Mo (Im-3m) (under isotropic tensile stress) was studied in r²SCAN, where its distance between the Mo-Mo neighbours that the load stretches most (at 0% mean linear strain) equals 2.729 Å, its distance between the Mo-Mo neighbours that the load stretches most (at 0.8% mean linear strain) equals 2.751 Å, its distance between the Mo-Mo neighbours that the load stretches most (at 2% mean linear strain) equals 2.784 Å and its distance between the Mo-Mo neighbours that the load stretches most (at 4% mean linear strain) equals 2.838 Å.